Computed values

* Ge(111) surface with each topmost Ge atom bonded to one H atom, etch step (*Ge)SiHF2 + HF(g) + H2O(g) → *GeH + H2O(g) + SiHF3(g) (HF breaking the last Si-Ge back bond, with H2O as the proton's relay), simulation box with 1.25 nm² in-plane area: HSE06-D3(BJ)//r2SCAN+rVV10 (remark: its k-points omit Γ, so the gap may be too wide) calculated thin-slab bandgap (before the etch step, surface states included) 1.82 eV, position of the slab's highest filled level prior to reaction, with the vacuum level set to zero -5.07 eV, energy of the lowest unoccupied state of the initial slab, referenced to vacuum -3.26 eV
* hydrogen-terminated Si(110) surface with one H atom bonded to each topmost Si, reaction Si-H* + AlMe3 → Si-AlMe2* + CH4 (ligand exchange on a hydrogen-ended surface), simulation box cross-sectional area: 1.25 nm2: HSE06-D3(BJ)//r2SCAN+rVV10 (remark: its k-points omit Γ, so the gap may be too wide) calculated electronic gap of the thin slab model with its surface states prior to the reaction step 2.51 eV, ε_HOMO of the starting slab relative to the vacuum level -5.54 eV, E_LUMO of the slab vs. vacuum (before the step) -3.03 eV, calculated band gap of the thin slab at the transition state (surface states included) 2.47 eV, calculated band gap of the thin slab after the reaction step (surface states included, any gas-phase product removed) 2.48 eV, E_HOMO − E_vac of the slab after the reaction step with any gaseous product removed -5.38 eV